Simulation summary

amorphous multicomponent oxide with In, Ga and Zn cations in a mole ratio of 10:1:1, O atom (bonded to 4 In at 2.09 to 2.30 Å), defect-free, quenched sample 3 | LAK on r2SCAN geometries (remark: such values missed their lab check; a learned potential made the glass) | ¹⁷O C_Q -2.61 MHz
amorphous multicomponent oxide with In, Ga and Zn cations in a mole ratio of 2:1:3, O atom (bonded to 4 In; 2.73 Å from the defect) at an O vacancy holding two H (charge +2; as one H on metal and a hydroxyl; the missing O was bonded to 1 In and 2 Zn; nearest metals Zn at 1.9 Å, In at 2.2 Å, Zn at 2.4 Å, In at 3.1 Å and Zn at 3.6 Å) | LAK on r2SCAN geometries (remark: such values missed their lab check; a learned potential made the glass) | ¹⁷O C_Q -2.54 MHz
In-Zn-O in the amorphous phase (In:Zn at. ratio 1:1), O atom (bonded to 1 In and 2 Zn at 1.86 to 2.02 Å), defect-free, quenched sample 1 | LAK on r2SCAN geometries (remark: such values missed their lab check; a learned potential made the glass) | ¹⁷O C_Q 3.65 MHz
amorphous multicomponent oxide with In, Ga and Zn cations in a mole ratio of 5:1:3, O atom (bonded to 2 In and 2 Zn; 3.77 Å from the defect) at an O vacancy holding one H (charge +1; as H on metal; the missing O was bonded to 1 Ga and 2 Zn; nearest metals Ga at 1.8 Å, Zn at 2.0 Å, Zn at 2.3 Å, Zn at 2.9 Å and Zn at 3.2 Å) | r2SCAN (remark: such values missed their lab check; a learned potential made the glass) | ¹⁷O C_Q 0.92 MHz | asymmetry parameter η of the electric field gradient tensor 0.10
InGaZnO₄ in a low-density amorphous state at 4.75 g/cm³, O atom (bonded to 1 Ga and 2 Zn; 3.27 Å from the defect) at an O vacancy holding two H (charge +2; as one H on metal and a hydroxyl; the missing O was bonded to 1 In, 1 Ga and 1 Zn; nearest metals Ga at 1.8 Å, In at 2.1 Å, Zn at 2.6 Å, Ga at 3.1 Å and Zn at 3.8 Å) | HSE06 on r2SCAN geometries (remark: such values missed their lab check; a learned potential made the glass) | ¹⁷O C_Q 5.07 MHz
amorphous In-Ga-Zn oxide (In:Ga:Zn = 2:1:1), O atom (bonded to 2 In, 1 Ga and 1 Zn at 1.84 to 2.25 Å), defect-free, quenched sample 2 | LAK on r2SCAN geometries (remark: such values missed their lab check; a learned potential made the glass; the sign means little, as η is near 1) | ¹⁷O C_Q -2.86 MHz
amorphous multicomponent oxide with In, Ga and Zn cations in a mole ratio of 5:1:6, O atom (bonded to 1 In and 2 Zn; 2.81 Å from the defect) at an O vacancy holding two H (charge +2; as one H on metal and a hydroxyl; the missing O was bonded to 3 In; nearest metals In at 2.0 Å, In at 2.3 Å, In at 2.6 Å, In at 2.9 Å and In at 3.3 Å) | r2SCAN (remark: such values missed their lab check; a learned potential made the glass; the sign means little, as η is near 1) | ¹⁷O C_Q -3.10 MHz | asymmetry parameter η of the electric field gradient tensor 0.92
amorphous In-Ga-Zn oxide (In:Ga:Zn = 1:1:2), O atom (bonded to 1 In, 1 Ga and 2 Zn; 2.19 Å from the defect) at interstitial H (charge +1; as a hydroxyl; nearest metals In at 2.5 Å, In at 2.6 Å, Zn at 2.7 Å, In at 2.8 Å and Zn at 2.8 Å) | HSE06 on r2SCAN geometries (remark: such values missed their lab check; a learned potential made the glass) | ¹⁷O C_Q 2.37 MHz
amorphous multicomponent oxide with In, Ga and Zn cations in a mole ratio of 4:2:3, O atom (bonded to 1 In, 1 Ga and 1 Zn; 2.84 Å from the defect) at interstitial H (charge -1; as H on metal; nearest metals Ga at 1.6 Å, Zn at 2.0 Å, In at 2.7 Å, Zn at 3.0 Å and Zn at 3.3 Å) | HSE06 on r2SCAN geometries (remark: such values missed their lab check; a learned potential made the glass; usually not the lowest form at this charge) | ¹⁷O C_Q 6.67 MHz
amorphous In-Zn oxide (In:Zn = 1:5), O atom (bonded to 1 In and 3 Zn; 3.20 Å from the defect) at interstitial H (charge +1; as a hydroxyl; nearest metals Zn at 2.4 Å, Zn at 2.5 Å, Zn at 2.6 Å, Zn at 2.6 Å and Zn at 2.7 Å) | r2SCAN (remark: such values missed their lab check; a learned potential made the glass; includes a lasting rearrangement of the glass) | ¹⁷O C_Q -2.79 MHz | asymmetry parameter η of the electric field gradient tensor 0.79
amorphous multicomponent oxide with In, Ga and Zn cations in a mole ratio of 3:1:2, O atom (bonded to 1 In and 2 Ga at 1.85 to 2.06 Å), defect-free, quenched sample 3 | LAK on r2SCAN geometries (remark: such values missed their lab check; a learned potential made the glass) | ¹⁷O C_Q 4.22 MHz
amorphous In-Ga-Zn oxide (In:Ga:Zn = 1:2:1), O atom (bonded to 3 Ga; 2.89 Å from the defect) at an O vacancy holding one H (charge -1; as H on metal; the missing O was bonded to 1 In, 2 Ga and 1 Zn; nearest metals Ga at 1.6 Å, In at 1.8 Å, Ga at 2.1 Å, Zn at 2.6 Å and Zn at 3.6 Å) | LAK on r2SCAN geometries (remark: such values missed their lab check; a learned potential made the glass; metals trap two of the electrons, and in HSE06 such forms are almost never as stable as charge +1) | ¹⁷O C_Q 5.38 MHz
In-Zn-O in the amorphous phase (In:Zn at. ratio 1:2), O atom (bonded to 2 In and 2 Zn at 1.94 to 2.20 Å), defect-free, quenched sample 2 | LAK on r2SCAN geometries (remark: such values missed their lab check; a learned potential made the glass; the sign means little, as η is near 1) | ¹⁷O C_Q -1.22 MHz
amorphous multicomponent oxide with In, Ga and Zn cations in a mole ratio of 1:3:6, O atom (bonded to 1 Ga and 2 Zn; to 1 Ga and 3 Zn without the defect; 2.60 Å from the defect) at interstitial H (charge +1; as a hydroxyl; nearest metals Zn at 2.4 Å, Zn at 2.5 Å, Zn at 2.6 Å, Zn at 2.8 Å and Zn at 2.9 Å) | r2SCAN (remark: such values missed their lab check; a learned potential made the glass; includes a lasting rearrangement of the glass) | ¹⁷O C_Q 5.26 MHz | asymmetry parameter η of the electric field gradient tensor 0.58
amorphous multicomponent oxide with In, Ga and Zn cations in a mole ratio of 2:3:1, O atom (bonded to 1 In, 1 Ga and 2 Zn; 3.98 Å from the defect) at an O vacancy holding one H (charge -1; as H on metal; the missing O was bonded to 1 In and 2 Ga; nearest metals Ga at 2.0 Å, In at 2.1 Å, Ga at 2.2 Å, Ga at 2.6 Å and Ga at 3.4 Å) | HSE06 on r2SCAN geometries (remark: such values missed their lab check; a learned potential made the glass; it may ionize in a larger cell; metals trap two of the electrons, and in HSE06 such forms are almost never as stable as charge +1; the sign means little, as η is near 1) | ¹⁷O C_Q 3.09 MHz
In₂O₃ in the amorphous state, O atom (bonded to 4 In; 3.49 Å from the defect) at an O vacancy (charge +2; the missing O was bonded to 3 In; nearest metals In at 2.4 Å, In at 2.6 Å, In at 2.8 Å, In at 3.8 Å and In at 3.9 Å) | LAK on r2SCAN geometries (remark: such values missed their lab check; a learned potential made the glass) | ¹⁷O C_Q -2.05 MHz